| formula | space group | case | theory | remark | E_seg at the site nearest the fault plane, negative for binding [eV] |
|---|---|---|---|---|---|
| Al₃Sc | Pm3̄m, #221 | substitutional Cr solute on the Al site at a coherent (111) twin boundary | RPBE on r2SCAN geometries | not checked against measurements | -0.073 |